Relaxed structures from a DFT study of Au on B's site at the B core of the 30° Shockley partial in BAs (F-43m)

They can include metastable forms and reference structures, such as a clean host or a free molecule. Learned potentials proposed many of the starting structures, and made any amorphous part.

Carriers that the clean core traps (288 As and 288 B atoms, charge -2), relaxed in r2SCAN:
576
Lattice="18.0959 -16.6167 0.8433 17.1672 16.6167 -0.6945 0 0 13.5337" pbc="T T T"
As 10.554 7.946 -0.267
B 12.528 8.634 -0.168
B 24.261 8.649 -0.21
B 14.577 3.102 -0.056
As 14.527 5.174 -0.113
As 20.4 5.181 -0.092
B 16.483 5.866 -0.091
B 22.338 5.881 -0.137
As 16.466 7.938 -0.104
As 22.321 7.944 -0.146
B 18.421 8.628 -0.099
As 12.545 10.718 -0.147
As 18.429 10.7 -0.076
B 14.521 11.397 -0.084
B 20.382 11.39 -0.094
As 18.511 2.414 -0.02
B 20.445 3.112 -0.046
As 14.568 13.472 -0.016
As 20.412 13.463 -0.04
B 16.541 14.167 0.009
As 10.86 -0.376 0.145
As 16.674 -0.352 0.087
B 12.78 0.325 0.088
B 18.599 0.341 0.066
B 22.655 -2.407 0.223
B 10.927 -2.457 0.251
As 24.71 -5.856 0.379
B 9.052 -5.268 0.405
As 9.028 -3.229 0.395
As 26.686 -3.018 0.422
As 7.094 -5.92 0.501
B 26.682 -5.132 0.471
B 5.191 -2.464 0.612
As 5.269 -0.368 0.749
B 28.706 -2.375 0.775
B 3.359 0.342 0.816
As 34.757 -0.355 0.973
B 32.846 0.352 1.02
As 3.55 2.426 1.004
B 5.558 3.101 1.081
As 28.851 -0.295 1.156
As 5.597 5.181 1.156
B 29.114 3.184 1.297
As 29.14 5.233 1.324
B 7.583 5.85 1.317
B 25.252 5.917 1.444
B 9.566 8.659 1.39
As 9.636 2.353 1.494
As 27.18 2.524 1.487
As 11.562 5.162 1.496
As 23.322 5.198 1.541
As 13.517 7.942 1.54
As 25.242 7.965 1.45
As 21.435 2.423 1.646
B 11.601 3.081 1.565
B 23.359 3.13 1.583
As 17.472 5.175 1.61
B 13.528 5.863 1.558
B 19.418 5.867 1.6
As 19.398 7.935 1.588
B 15.482 8.63 1.584
B 21.344 8.626 1.559
As 15.495 10.705 1.609
As 21.345 10.689 1.579
B 17.458 11.395 1.626
B 21.533 0.35 1.729
As 15.579 2.41 1.661
B 17.521 3.105 1.659
As 17.498 13.469 1.687
B 19.455 14.165 1.678
B 17.747 -13.474 1.845
As 13.764 -0.359 1.795
As 19.602 -0.349 1.762
As 25.396 -0.294 1.753
B 9.85 0.306 1.816
B 15.689 0.338 1.765
As 15.788 -14.173 1.854
As 17.797 -11.403 1.907
B 19.76 -10.713 1.924
As 19.779 -8.639 1.949
B 15.867 -7.944 1.945
As 15.851 -5.876 1.934
B 17.798 -5.185 1.922
As 11.91 -3.137 1.94
As 17.753 -3.114 1.873
B 13.84 -2.433 1.881
B 19.697 -2.421 1.87
B 13.915 -10.697 1.958
As 13.92 -8.635 1.976
B 21.744 -7.951 1.992
As 21.738 -5.873 1.974
B 11.948 -5.207 1.985
B 23.7 -5.174 2.036
As 23.667 -3.093 1.965
B 25.619 -2.358 2.022
As 25.695 -8.666 2.138
B 10.03 -7.982 2.071
As 10.02 -5.936 2.075
B 8.061 -2.56 2.114
As 8.063 -0.556 2.12
As 27.677 -5.857 2.208
B 6.12 -5.245 2.221
B 27.165 0.571 2.174
As 6.127 -3.191 2.263
B 29.663 -5.194 2.377
As 29.704 -3.114 2.451
B 31.707 -2.441 2.527
As 2.378 -0.357 2.494
B 0.457 0.347 2.543
B 6.289 0.32 2.461
As 31.897 -0.355 2.697
B 30.022 0.348 2.777
As 6.546 2.381 2.777
As 30.079 2.451 2.928
B 28.169 5.925 3.037
B 8.575 3.024 3.091
B 26.207 3.29 3.139
As 8.576 5.132 3.056
As 26.207 5.294 3.133
As 10.553 7.948 3.118
B 10.553 5.85 3.151
B 22.343 5.877 3.246
As 22.324 7.94 3.237
B 12.527 8.636 3.217
B 24.268 8.631 3.173
As 12.543 10.722 3.24
As 12.626 2.395 3.303
As 24.326 2.46 3.279
B 14.576 3.101 3.328
B 20.451 3.109 3.336
As 14.527 5.174 3.27
As 20.404 5.179 3.291
B 16.482 5.866 3.292
As 16.466 7.938 3.279
B 18.421 8.628 3.284
As 18.429 10.7 3.307
B 14.519 11.399 3.304
B 20.382 11.391 3.288
As 20.413 13.464 3.342
B 18.615 0.342 3.447
B 24.361 0.369 3.391
As 18.516 2.414 3.363
As 14.563 13.475 3.374
B 16.537 14.167 3.398
As 18.701 -14.179 3.523
B 20.68 -13.482 3.547
As 10.857 -0.377 3.529
As 16.682 -0.351 3.468
As 22.477 -0.336 3.459
B 12.777 0.324 3.472
B 14.846 -13.465 3.574
As 14.88 -11.396 3.629
As 20.734 -11.409 3.615
B 16.831 -10.707 3.609
As 16.843 -8.636 3.632
B 18.797 -7.947 3.637
As 18.785 -5.875 3.624
B 14.869 -5.188 3.625
B 20.739 -5.186 3.645
As 14.825 -3.119 3.578
As 20.695 -3.113 3.588
B 10.927 -2.458 3.634
B 16.762 -2.423 3.552
B 22.641 -2.407 3.61
B 22.712 -10.729 3.679
As 11.005 -8.647 3.745
As 22.733 -8.645 3.7
B 12.945 -7.947 3.68
As 12.929 -5.884 3.669
B 24.707 -7.955 3.796
As 24.712 -5.858 3.762
B 9.052 -5.271 3.789
As 9.027 -3.229 3.779
As 26.701 -3.033 3.799
As 7.097 -5.931 3.884
B 26.688 -5.139 3.852
B 5.191 -2.462 3.994
B 27.226 0.566 3.998
B 28.733 -2.392 4.137
As 5.272 -0.367 4.129
B 3.362 0.342 4.196
As 34.745 -0.355 4.38
As 28.982 -0.319 4.417
B 32.823 0.35 4.43
As 3.551 2.426 4.386
B 5.559 3.1 4.464
As 5.597 5.181 4.539
B 29.133 3.193 4.645
As 27.212 2.515 4.717
As 29.146 5.237 4.696
B 7.583 5.85 4.701
B 9.565 8.659 4.775
As 9.635 2.352 4.877
B 11.601 3.081 4.948
As 11.562 5.161 4.879
As 23.32 5.199 4.934
B 13.528 5.862 4.941
B 25.251 5.92 4.857
As 13.517 7.94 4.923
As 25.241 7.968 4.857
B 21.344 8.626 4.941
As 25.523 -0.279 5.012
As 15.579 2.41 5.043
As 21.431 2.423 5.038
B 17.522 3.105 5.042
B 23.354 3.133 4.975
As 17.472 5.175 4.993
B 19.418 5.867 4.982
As 19.398 7.935 4.971
B 15.483 8.628 4.967
As 15.497 10.702 4.991
As 21.345 10.689 4.961
B 17.46 11.393 5.009
B 15.691 0.338 5.146
B 21.515 0.35 5.137
As 17.502 13.466 5.07
B 19.458 14.164 5.06
As 15.783 -14.174 5.245
B 17.745 -13.476 5.234
As 13.765 -0.359 5.176
As 19.593 -0.349 5.164
B 9.847 0.306 5.199
As 17.796 -11.403 5.292
B 13.918 -10.694 5.337
B 19.76 -10.713 5.309
As 19.78 -8.638 5.333
B 15.868 -7.943 5.329
As 15.851 -5.876 5.317
B 17.797 -5.185 5.306
As 11.911 -3.137 5.324
As 17.751 -3.115 5.258
As 23.68 -3.082 5.343
B 13.84 -2.432 5.264
B 19.695 -2.421 5.257
As 13.922 -8.633 5.358
B 21.746 -7.949 5.376
As 21.741 -5.869 5.357
B 11.948 -5.206 5.369
B 23.707 -5.167 5.416
B 25.644 -2.345 5.385
As 25.695 -8.666 5.522
B 10.029 -7.981 5.459
As 10.02 -5.935 5.461
B 8.06 -2.559 5.497
As 8.061 -0.555 5.513
As 27.674 -5.855 5.595
B 6.119 -5.245 5.601
As 6.127 -3.191 5.644
B 29.657 -5.188 5.766
As 29.691 -3.103 5.846
B 6.285 0.32 5.845
B 31.688 -2.434 5.919
As 2.39 -0.358 5.874
B 0.478 0.347 5.923
As 31.8 -0.342 6.11
B 29.852 0.383 6.198
As 6.545 2.381 6.161
As 30.03 2.465 6.318
As 8.576 5.131 6.44
B 28.178 5.906 6.418
B 8.575 3.023 6.475
B 26.268 3.118 6.511
As 26.243 5.202 6.509
B 10.553 5.848 6.534
As 10.554 7.946 6.5
B 22.338 5.881 6.63
As 22.321 7.944 6.621
B 12.528 8.634 6.599
B 24.261 8.65 6.557
As 12.545 10.718 6.62
B 24.511 0.382 6.739
As 12.627 2.396 6.687
As 18.511 2.414 6.747
As 24.348 2.442 6.654
B 14.576 3.102 6.711
B 20.445 3.112 6.721
As 14.527 5.174 6.654
As 20.4 5.181 6.675
B 16.483 5.866 6.676
As 16.466 7.938 6.663
B 18.421 8.628 6.668
As 18.429 10.7 6.691
B 14.521 11.397 6.683
B 20.382 11.39 6.672
As 20.413 13.464 6.727
As 22.559 -0.337 6.82
B 18.599 0.341 6.833
As 14.568 13.472 6.751
B 16.541 14.167 6.776
As 18.708 -14.179 6.906
B 20.683 -13.481 6.93
B 16.76 -2.424 6.936
As 10.859 -0.376 6.912
As 16.673 -0.352 6.854
B 12.779 0.325 6.855
B 14.824 -13.471 6.961
As 14.872 -11.399 7.013
As 20.736 -11.408 6.999
B 16.826 -10.709 6.993
As 16.841 -8.637 7.016
B 18.798 -7.947 7.02
As 18.786 -5.874 7.007
B 14.868 -5.19 7.009
B 20.743 -5.183 7.028
As 14.823 -3.121 6.962
As 20.701 -3.109 6.969
B 10.927 -2.457 7.018
B 22.655 -2.407 6.99
B 22.713 -10.729 7.062
As 11.003 -8.659 7.128
As 22.734 -8.644 7.084
B 12.944 -7.953 7.063
As 12.927 -5.888 7.053
As 24.71 -5.856 7.146
B 24.707 -7.954 7.179
B 9.051 -5.267 7.172
B 26.682 -5.132 7.238
As 9.027 -3.228 7.162
As 26.686 -3.018 7.189
As 7.094 -5.92 7.268
B 5.192 -2.464 7.379
B 28.706 -2.375 7.542
As 5.27 -0.368 7.516
B 3.36 0.342 7.583
As 34.757 -0.355 7.74
B 32.846 0.352 7.787
As 3.55 2.426 7.77
B 5.558 3.101 7.848
As 28.85 -0.295 7.923
As 5.597 5.181 7.922
B 29.114 3.184 8.063
As 29.14 5.233 8.091
B 7.583 5.85 8.084
B 25.252 5.917 8.21
As 25.242 7.965 8.217
B 9.566 8.659 8.157
As 9.636 2.352 8.261
As 27.18 2.524 8.254
B 11.601 3.081 8.332
As 11.562 5.162 8.263
As 23.322 5.198 8.308
B 13.528 5.863 8.325
As 13.516 7.942 8.307
B 21.344 8.626 8.326
As 21.345 10.689 8.346
As 15.579 2.41 8.427
As 21.435 2.423 8.413
B 17.521 3.105 8.426
B 23.359 3.13 8.35
As 17.472 5.175 8.377
B 19.418 5.867 8.367
As 19.398 7.935 8.355
B 15.482 8.63 8.35
As 15.495 10.705 8.375
B 17.458 11.395 8.393
B 19.455 14.165 8.444
As 19.602 -0.349 8.529
As 25.396 -0.294 8.52
B 15.689 0.338 8.532
B 21.533 0.35 8.496
As 17.498 13.469 8.454
As 15.788 -14.173 8.621
B 17.747 -13.474 8.612
As 17.753 -3.114 8.64
B 13.839 -2.432 8.648
B 19.697 -2.421 8.637
As 13.764 -0.359 8.562
B 9.849 0.306 8.582
As 17.797 -11.403 8.673
B 13.915 -10.697 8.725
B 19.76 -10.713 8.691
As 13.92 -8.635 8.743
As 19.779 -8.639 8.716
B 15.867 -7.944 8.712
As 15.851 -5.876 8.7
As 21.738 -5.873 8.741
B 17.798 -5.185 8.689
As 11.91 -3.137 8.707
As 23.667 -3.093 8.732
B 10.03 -7.982 8.838
B 21.744 -7.951 8.759
As 10.02 -5.936 8.842
B 11.948 -5.207 8.752
B 23.7 -5.174 8.802
B 25.619 -2.358 8.788
As 25.695 -8.666 8.905
B 8.06 -2.559 8.881
As 8.063 -0.555 8.899
B 27.165 0.571 8.941
As 27.677 -5.857 8.975
B 6.12 -5.245 8.988
As 6.127 -3.191 9.03
B 29.663 -5.194 9.143
As 29.704 -3.114 9.218
B 6.288 0.32 9.228
B 31.707 -2.441 9.294
As 2.378 -0.357 9.261
B 0.458 0.347 9.31
As 31.897 -0.355 9.463
B 30.022 0.348 9.544
As 6.546 2.381 9.544
As 30.079 2.451 9.695
As 8.576 5.131 9.823
B 28.169 5.925 9.803
B 8.575 3.024 9.858
B 26.207 3.29 9.906
As 26.207 5.294 9.9
B 10.553 5.85 9.918
As 10.553 7.948 9.884
B 24.268 8.631 9.94
As 24.326 2.46 10.046
As 14.527 5.174 10.037
B 22.343 5.877 10.013
As 16.466 7.938 10.046
As 22.324 7.94 10.004
B 12.527 8.636 9.984
As 12.543 10.722 10.007
As 12.626 2.395 10.07
As 18.516 2.414 10.13
B 14.576 3.101 10.095
B 20.451 3.109 10.103
As 20.404 5.179 10.057
B 16.482 5.866 10.059
B 18.421 8.628 10.051
As 18.429 10.7 10.074
B 14.519 11.399 10.07
B 20.382 11.391 10.055
As 14.563 13.475 10.141
As 20.413 13.464 10.109
As 16.682 -0.351 10.235
As 22.478 -0.336 10.226
B 12.777 0.324 10.239
B 18.615 0.342 10.214
B 24.361 0.369 10.158
B 16.537 14.167 10.165
As 18.701 -14.179 10.29
B 14.846 -13.465 10.341
B 20.68 -13.482 10.314
As 14.825 -3.119 10.345
B 16.762 -2.423 10.319
As 10.857 -0.377 10.296
As 14.88 -11.396 10.395
As 20.734 -11.409 10.382
B 16.831 -10.707 10.376
B 22.712 -10.729 10.446
As 16.843 -8.636 10.399
B 12.946 -7.947 10.446
B 18.798 -7.947 10.404
As 12.929 -5.884 10.436
As 18.785 -5.875 10.391
B 14.869 -5.188 10.392
B 20.739 -5.186 10.412
As 20.695 -3.113 10.355
B 10.927 -2.458 10.401
B 22.641 -2.407 10.377
As 11.005 -8.647 10.512
As 22.733 -8.645 10.467
As 24.712 -5.858 10.529
As 9.027 -3.23 10.546
B 24.707 -7.955 10.563
B 9.052 -5.271 10.556
B 26.688 -5.139 10.619
As 26.701 -3.033 10.566
As 7.097 -5.931 10.651
B 5.191 -2.462 10.761
B 27.226 0.566 10.764
B 28.733 -2.392 10.903
As 5.271 -0.367 10.896
B 3.362 0.342 10.963
As 34.745 -0.355 11.147
As 28.982 -0.319 11.183
B 32.823 0.35 11.197
As 3.551 2.426 11.153
B 5.558 3.101 11.231
As 5.597 5.181 11.306
B 29.133 3.193 11.412
As 27.212 2.515 11.484
As 29.146 5.237 11.462
B 7.583 5.85 11.468
B 9.565 8.659 11.542
As 9.635 2.352 11.644
As 11.562 5.161 11.646
B 25.251 5.92 11.624
As 25.241 7.967 11.624
B 11.601 3.081 11.715
B 23.354 3.133 11.741
As 23.32 5.199 11.701
B 13.528 5.862 11.708
B 19.418 5.867 11.749
As 13.517 7.94 11.69
As 19.398 7.935 11.738
B 15.483 8.628 11.733
B 21.344 8.626 11.708
As 21.345 10.689 11.728
As 25.523 -0.279 11.779
As 15.579 2.41 11.81
As 21.431 2.423 11.805
B 17.522 3.105 11.809
As 17.472 5.175 11.76
As 15.497 10.702 11.758
B 17.459 11.393 11.776
As 17.502 13.466 11.837
B 19.458 14.164 11.827
As 13.765 -0.359 11.943
As 19.593 -0.349 11.93
B 15.691 0.338 11.913
B 21.515 0.35 11.904
As 15.783 -14.174 12.012
B 17.745 -13.476 12.001
As 17.751 -3.115 12.024
B 13.84 -2.432 12.031
B 19.695 -2.421 12.023
B 9.847 0.305 11.966
As 17.796 -11.403 12.058
B 13.918 -10.694 12.104
B 19.76 -10.713 12.076
As 13.922 -8.633 12.125
As 19.78 -8.638 12.1
B 15.868 -7.943 12.095
B 21.746 -7.949 12.143
As 15.851 -5.876 12.084
As 21.741 -5.869 12.124
B 11.948 -5.207 12.136
B 17.797 -5.185 12.073
As 11.911 -3.137 12.09
As 23.68 -3.082 12.11
B 10.029 -7.982 12.226
As 10.02 -5.936 12.228
B 23.707 -5.167 12.183
B 25.644 -2.345 12.152
As 25.695 -8.666 12.289
B 8.06 -2.56 12.265
As 8.061 -0.556 12.289
As 27.674 -5.855 12.362
B 6.119 -5.245 12.368
As 6.126 -3.192 12.411
B 29.657 -5.188 12.533
As 29.691 -3.103 12.613
As 2.389 -0.358 12.641
B 6.284 0.32 12.611
B 31.688 -2.434 12.685
B 0.478 0.347 12.69
As 31.8 -0.342 12.877
As 6.545 2.381 12.928
B 29.852 0.383 12.965
As 30.03 2.465 13.084
B 8.575 3.023 13.242
As 8.576 5.131 13.207
B 28.178 5.906 13.184
B 26.268 3.118 13.278
As 26.243 5.202 13.276
B 10.553 5.848 13.301
As 24.348 2.442 13.421
B 24.511 0.382 13.506
As 12.627 2.396 13.454
As 22.559 -0.337 13.587
As 18.708 -14.179 13.672
B 14.824 -13.471 13.728
B 20.683 -13.481 13.697
As 14.823 -3.121 13.729
As 20.701 -3.109 13.736
B 16.76 -2.424 13.703
As 14.872 -11.399 13.78
As 20.736 -11.408 13.766
B 16.826 -10.709 13.76
B 22.713 -10.729 13.829
As 16.841 -8.637 13.783
B 12.944 -7.953 13.83
B 18.798 -7.947 13.787
As 12.927 -5.888 13.82
As 18.786 -5.874 13.773
B 14.868 -5.19 13.775
B 20.743 -5.183 13.795
As 11.003 -8.659 13.895
As 22.734 -8.644 13.85
B 24.707 -7.954 13.946
